- ZnBe2WN4 [P-42m, #111]: r²SCAN density 6.76 g/cm³, energy above competing phases 67 meV/atom, cohesive energy 5.25 eV/atom
- Ce2N [R-3m, #166]: r²SCAN net magnetic moment 0.00 μB/atom
- Mn2HF3 [P-42_1m, #113]: a study of an altermagnet's splitting in HSE06 (with r2SCAN+U's k-mesh correction) (remark: from a coarse k-mesh) mean altermagnetic splitting in HSE06 0.171 eV
- In2ZrBr6 [Fm-3m]: r2SCAN+rVV10 energy to give off solid Br 1.60 eV per atom, mass that the first step gives off as Br 30.0 %